1. Mg3PtCu2 (P4/mmm): MACE-MPA-0 (machine-learned potential) average volume per atom 15.7 Å^3/atom
2. KAuSeS (Pmc21): r²SCAN reciprocal of the direction-averaged inverse hole effective mass 1.782 m_e, highest Γ-point phonon frequency of the simulation cell 315.0 1/cm, formation energy referenced to the P4/mbm phases of KAuSe2 and KAuS2 3.647 meV per atom
3. W2MoS5Te (Cm): GFN1-xTB (tight binding) (remark: without LO-TO splitting) maximum zone-center phonon frequency (no LO-TO splitting) 423 1/cm
4. MgCd2Zn5Te8 (P3m1): AK13 effective mass of electrons 0.20 m_e